Calculated properties

ordered Mg0.5Cd0.5B2C2 in P2/m by HSE06 -> calculated VBM–CBM gap 1.4 eV
MgLaScCd in F-43m by PET-OMat-S (machine-learned potential) -> softest optical mode frequency at q = 0 (negative if unstable) 94.79 1/cm
AlAs in P42/mnm by r2SCAN -> bulk elastic modulus 70 GPa; vs experiment: AlAs (zincblende, F-43m): bulk modulus = 77 GPa
CaRuRhP2 in I-4m2 by HSE06 -> C33 190.5 GPa, C44 92.57 GPa, Poisson's ratio from the Hill-averaged bulk and shear moduli 0.219, speed of sound (longitudinal, polycrystalline) 6.552 km/s, S-wave velocity of the polycrystalline material 3.930 km/s, Debye temperature (elastic) 518.9 K